When tetragonal NiCu4 [I4/m] (at the lattice parameters of TiCu4) is calculated with r2SCAN meta-GGA, the lowest optical-branch frequency at the BZ center (negative for an imaginary mode) is 135.2 1/cm.
We ran r2SCAN meta-GGA on rhombohedral magnesium aluminate (MgAl2O4) [R3m] and found that its lowest optical-branch frequency at the BZ center (negative for an imaginary mode) is 231.1 1/cm, its orientation-averaged phonon thermal conductivity at room temperature is 27.10 W/(m K), its basal-plane (⊥ c) lattice thermal conductivity at room temperature is 26.93 W/(m K), its c-axis κ_lat at room temperature is 27.44 W/(m K) and its isotropic average of the lattice thermal conductivity tensor at room temperature in the absence of isotopic disorder is 27.34 W/(m K). As measured, MgAl2O4 (Fd-3m) has a thermal conductivity of 15 W/(m K) (ceramic). As measured, MgAl2O4 (spinel, Fd-3m) has a thermal conductivity of 15.1 W/(m K) (ceramic).